Computed values

Within r2SCAN+rVV10//rev-vdW-DF2, OSiO(ads) → SiO(ads) + O(ads) on Si-terminated tetragonal MoSi$_{2}$(112) (remark: not checked against measurements; the surface itself rearranges) is found to have a reaction energy E$_{rxn}$, non-interacting separate adsorbates of 0.82 eV. Within RPBE//rev-vdW-DF2, the reaction MoCp(CO)* → Mo(CO)* + (Cp)* on Mo(111) (remark: this method puts whole depositions too far uphill) is found to have a reaction energy E$_{rxn}$, non-interacting separate adsorbates of 0.10 eV. the reaction Al(CH3CH(CH2)CH3)* + H* → Al* + CH3CH(CH3)CH3* on Al-terminated γ-TiAl(110) was studied in r2SCAN+rVV10//rev-vdW-DF2 (remark: this method puts whole depositions too far uphill; the slab's lower magnetic state isn't used), where its reaction energy E$_{rxn}$, non-interacting separate adsorbates equals 1.04 eV. the reaction Ta(N(CH3)2)5* → Ta(CH3NCH2)(N(CH3)2)4* + H* on N-terminated ε-TaN(10-11) was studied in r2SCAN+rVV10//rev-vdW-DF2 (remark: this method puts whole depositions too far uphill), where its reaction energy E$_{rxn}$, non-interacting separate adsorbates equals -1.44 eV. the reaction cyclo[CH2CH2CH2CHCHCH]* → chd* + H* on Rh(111) (chd: 1,3-cyclohexadiene) was studied in rev-vdW-DF2 (remark: not checked against measurements), where its reaction energy E$_{rxn}$, non-interacting separate adsorbates equals -0.23 eV. The reaction HfCl4 → HfCl2* + Cl* + Cl* (in which further bonds part too) on bare Ta(110) (1.23 nm² cell) was studied in r2SCAN+rVV10 (remark: not checked against measurements; other bonds change too), where its E(adsorbed products) − E(separated reactants), with the surface annealed equals -3.80 eV. Within ωB97M-V//r2SCAN+rVV10, the reaction SiH4(g) + Cl* → H* + SiH3Cl(g) (exchange with a surface group; the two bonds swap partners) at a surface Ge atom next to Ge on Si(001)-(2×1):Cl (A = 2.36 nm² per surface cell) (remark: not checked against measurements; other bonds change too) is found to have an energy of reaction between isolated reactants and isolated products of -0.29 eV and an E(adsorbed products) − E(separated reactants), before desorption of -0.33 eV. the reaction SiH2Cl2* → SiH2Cl* + Cl* on Si-terminated CoSi2(111) was studied in r2SCAN+rVV10//rev-vdW-DF2 (remark: not checked against measurements), where its reaction energy E$_{rxn}$, non-interacting separate adsorbates equals -0.97 eV. The etch step *CuF + *F → CuF2(g) (the Cu is an adatom, and takes F from the terrace) on Cu(100) with 1.0 F/nm² on the terrace (surface area of 1.01 nm² per cell) was studied in r2SCAN+rVV10 (remark: not checked against measurements), where its reaction energy with the products still adsorbed equals -0.12 eV. The reaction Si-C + NH3 → Si-NH2 + H-C of one molecule with one Si-C bond in amorphous SiCN:H with a hydrogen content of 39 at.% (simulation cell Si$_{36}$N$_{22}$C$_{28}$H$_{54}$) (for one 1.92 Å Si–C bond selected for low transition-state energy, attacked Si coordinated by 2 N and 2 C, leaving C by 1 H and 3 Si, at 93°, 102° and 146° to the breaking bond) was studied in rev-vdW-DF2 on r2SCAN+rVV10 geometries (remark: the same calculation in r2SCAN+rVV10 missed its lab check on reaction energies; the glass is a bond-switching model), where its energy change on reaction, starting from the free gas and the gas-free glass (negative when favoured) equals -0.35 eV. Within r2SCAN+rVV10//rev-vdW-DF2, the reaction Sc(C2H5)Br2* → Sc(C2H4)Br2* + H* on Al/Sc-terminated Al3Sc(111) (remark: this method puts whole depositions too far uphill) is found to have a reaction energy E$_{rxn}$, non-interacting separate adsorbates of 0.06 eV. Within rev-vdW-DF2, SiH$_{2}$Cl$_{2}$* -> SiHCl$_{2}$* + H* on PtSi(011) with Si termination, in the b < a < c setting (remark: not checked against measurements) is found to have a reaction energy E$_{rxn}$, non-interacting separate adsorbates of -1.32 eV. Within optB88-vdW//r2SCAN+rVV10, the reaction HfCpCl3 → Hf(C5H5)Cl2* + Cl* (HfCpCl3 = trichloro(cyclopentadienyl)hafnium) at a full inhibitor layer of acetylacetone (enol) (bound by Hacac → C5H7O2* + ½ H2; 2.7 per nm²) on W(110) (clean surface) (A = 1.48 nm² per cell) (remark: not checked against measurements) is found to have a ΔE$_{r}$ for forming the adsorbed products from the non-interacting reactants of 1.08 eV. the reaction Ti(N(CH3)2)2(C2H5)Cl* → Ti(N(CH3)2)2(C2H4)Cl* + H* on Al-terminated Al3Ti(110) was studied in RPBE//rev-vdW-DF2 (remark: this method puts whole depositions too far uphill), where its reaction energy E$_{rxn}$, non-interacting separate adsorbates equals 0.53 eV. Within optB88-vdW//rev-vdW-DF2, the reaction chd* → cyclo[CH2CHCHCHCHCH]* + H* on Si-terminated Mo3Si(110) (chd: 1,3-cyclohexadiene) (remark: not checked against measurements) is found to have a reaction energy E$_{rxn}$, non-interacting separate adsorbates of 0.27 eV. Within HSE06-D3(BJ)//r2SCAN+rVV10, the etch step (*Si)3SiH + F2(g) → (*Si)3SiF + HF(g) (F2 replacing H) on (111) surface of silicon with one H atop every top-layer Si atom (surface area of 1.15 nm² per cell) (remark: not checked against measurements) is found to have an E$_{rxn}$, isolated reactants to isolated products of -6.66 eV, an energy of the adsorbed products relative to the separated reactants, before desorption of -6.78 eV and a product desorption energy of 0.12 eV. Within rev-vdW-DF2, the reaction acac* → CH3C(CH)O* + CH3CO* on Ir(111) (acac: acetylacetonate) (remark: not checked against measurements) is found to have a reaction energy E$_{rxn}$, non-interacting separate adsorbates of -0.71 eV. The reaction RuO3(OH)* + H2 → RuHO3* + H2O on Cu2O(100) with 5.6 bridging OH per nm² (a model of copper's native oxide), carrying the product of O-H* + RuO4 → O-RuO3(OH)* (A = 1.43 nm² per cell) was studied in r2SCAN+rVV10 (remark: not checked against measurements; its electronic state is in doubt; the precursor's own reaction is doubtful), where its ΔE$_{r}$ for forming the adsorbed products from the non-interacting reactants equals -0.70 eV and its desorption energy of the gaseous by-product equals 0.58 eV. Within r2SCAN+rVV10, the reaction [C4H9S]* + MoOCl4 → Cl* + [C4H9S]MoOCl3 at a full inhibitor layer of butanethiol (bound by BuSH → C4H9S* + ½ H2; 5.6 per nm²) on clean TiN (100) facet (A = 1.78 nm² per cell) (remark: not checked against measurements; other bonds change too; the reference layer relaxed to a lower form) is found to have a ΔE, separated reactants → separated products of 1.24 eV. Within r2SCAN+rVV10, the reaction O-H* + HfI4 → O-HfI3* + HI on methylated a-SiO$_{2}$ (SiOCH model) with 2.8 Si-CH$_{3}$ and 1.4 OH per nm² (A = 1.45 nm² per cell) (remark: not checked against measurements; one patch of a glass that a learned potential made; the slab may have a lower form) is found to have a ΔE$_{r}$ for forming the adsorbed products from the non-interacting reactants of -0.76 eV, a ΔE, separated reactants → separated products of -0.38 eV, an annealed-surface reaction energy, separated reactants to separated products of -0.56 eV and a desorption energy of the gaseous by-product of 0.38 eV. the reaction Ru(cod)* + O* → Ru* + cyclo[CH(O)CH2CH2CHCHCH2CH2CH]* on Ru(0001) (cod: 1,5-cyclooctadiene) was studied in rev-vdW-DF2 (remark: this method puts whole depositions too far uphill), where its reaction energy E$_{rxn}$, non-interacting separate adsorbates equals 0.87 eV. The reaction Si-C + HF → Si-F + H-C of one molecule with one Si-C bond in amorphous SiBCN with 8% H (modelled as Si28B24N54C8H10) (at one 1.77 Å bond picked for a low product, with the attacked Si bonded to 2 N and 1 C, and the leaving C to 1 B and 2 Si at angles of 110° and 117° to the bond) was studied in r2SCAN on r2SCAN+rVV10 geometries (remark: the same calculation in r2SCAN+rVV10 missed its lab check on reaction energies; the glass is a bond-switching model; other bonds change too; this glass's gap and easiest reactions may be those of defects; the molecule splits at another bond first; the attacked bond doesn't fully break), where its energy change on reaction, starting from the free gas and the gas-free glass (negative when favoured) equals -3.40 eV. The reaction N-H* + MoOF4 → N-MoOF3* + HF on amorphous Si3N4 with 4.3 NH2 and 4.3 NH per nm² (1.16 nm² cell) was studied in HSE06-D3(BJ)//r2SCAN+rVV10 (remark: not checked against measurements; its edge-sharing tetrahedra may be unusually reactive; one patch of a glass that a learned potential made; the slab has a lower form), where its ΔE$_{r}$ for forming the adsorbed products from the non-interacting reactants equals -1.19 eV, its ΔE, separated reactants → separated products equals -0.65 eV, its annealed-surface reaction energy, separated reactants to separated products equals -0.81 eV and its desorption energy of the gaseous by-product equals 0.54 eV. The reaction Mo(MeCp)(CO)2(NO) → Mo(MeCp)(CO)2* + NO* (Mo(MeCp)(CO)2(NO) = dicarbonyl(methylcyclopentadienyl)(nitrosyl)molybdenum) on Co(0001) (clean surface) (A = 0.84 nm² per cell) was studied in optB88-vdW//r2SCAN+rVV10 (remark: not checked against measurements; other bonds change too), where its ΔE$_{r}$ for forming the adsorbed products from the non-interacting reactants equals -3.15 eV. Within optB88-vdW//r2SCAN+rVV10, the reaction MoCl5 → MoCl5* (between the inhibitors) at a full inhibitor layer of butylphosphonic acid (bound by BuPO3H2 → PC4H10O3* + H*; 3.8 per nm²) on clean TiSi$_{2}$(001) with the C54 structure (A = 1.57 nm² per cell) (remark: not checked against measurements; the slab has a lower form) is found to have a ΔE$_{r}$ for forming the adsorbed products from the non-interacting reactants of -1.69 eV. Within RPBE//r2SCAN+rVV10, the etch step *AlCl + *Cl → AlCl2(g) (the Al is an adatom, and takes Cl from the terrace) on Al(111) with 0.9 Cl per nm² on its terrace (1.10 nm² cell) (remark: not checked against measurements; the open-shell product is less sure) is found to have a ΔE to the separated products of 1.33 eV and a product desorption energy of 1.59 eV. Within rev-vdW-DF2//r2SCAN+rVV10, the reaction O-H* + MoCp2H2 → O-MoH2(C5H5)* + CpH (MoCp2H2 = bis(cyclopentadienyl)dihydridomolybdenum) at a full inhibitor layer of acetic acid (bound by AcOH + OH* → C2H3O2* + H2O; 5.4 per nm²), less one molecule per cell, on amorphous Al$_{2}$O$_{3}$ film surface with an areal OH density of 7.2/nm² (A = 1.11 nm² per cell) (remark: not checked against measurements; one patch of a glass that a learned potential made; the reference layer relaxed to a lower form; the separated products may be too high; the slab has a lower form) is found to have a ΔE, separated reactants → separated products of 1.59 eV. The reaction [C4H9S]* + HfI4 → I* + [C4H9S]HfI3 at a full inhibitor layer of butanethiol (bound by BuSH + OH* → C4H9S* + H2O; 3.3 per nm²), less one molecule per cell, on amorphous HfO$_{2}$ film surface with an areal OH density of 6.7/nm² (A = 1.19 nm² per cell) was studied in rev-vdW-DF2//r2SCAN+rVV10 (remark: not checked against measurements; one patch of a glass that a learned potential made), where its ΔE, separated reactants → separated products equals 0.15 eV. The reaction Mg-O + H2O → Mg-OH + H-O of one molecule with one Mg-O bond in amorphous CaMgSi2O6 (lowest found in a search over such bonds) was studied in PBE0-D3(BJ) on r2SCAN+rVV10 geometries (remark: the same calculation in r2SCAN+rVV10 missed its lab check on reaction energies; a learned potential made the glass; the search is unsure in glasses with a metal; the attacked bond doesn't fully break; includes a lasting rearrangement of the glass), where its energy change on reaction, starting from the free gas and the gas-free glass (negative when favoured) equals -1.12 eV. the reaction H2* → 2 H* on Mo/N-terminated β-Mo2N(001) was studied in r2SCAN+rVV10//rev-vdW-DF2 (remark: not checked against measurements), where its reaction energy E$_{rxn}$, non-interacting separate adsorbates equals -0.29 eV. the splitting of SiF$_{3}$CH$_{3}$* into CH$_{3}$* and SiF$_{3}$* on the NiSi$_{2}$(111) surface with silicon as the outermost layer was studied in rev-vdW-DF2 (remark: not checked against measurements), where its reaction energy E$_{rxn}$, non-interacting separate adsorbates equals -0.52 eV. Within rev-vdW-DF2, the reaction CH2NCC* → CH2* + CCN* on Ni/Si-terminated NiSi(111) (remark: not checked against measurements) is found to have a reaction energy E$_{rxn}$, non-interacting separate adsorbates of -0.79 eV.